DFT results

* amorphous InGaZnO4 of low density (5.24 g/cm³), In atom (with a share of the trapped electrons; neighbours O at 2.15, 2.18, 2.31 and 2.35 Å; nearest metal Zn at 2.64 Å; 2.8 Å from the defect) at interstitial H (charge -1; as a hydroxyl; nearest metals Ga at 2.5 Å, In at 2.8 Å, Zn at 3.1 Å, Ga at 3.2 Å and Zn at 5.4 Å): HSE06 on r2SCAN geometries (remark: such values missed their lab check, which had only other elements; a learned potential made the glass; it may ionize in a larger cell; metals trap two of the electrons, and in HSE06 such forms are almost never as stable as charge +1; includes a lasting rearrangement of the glass) nuclear quadrupole interaction constant C_Q(¹¹⁵In) 294 MHz, electric-field-gradient (EFG) asymmetry η 0.77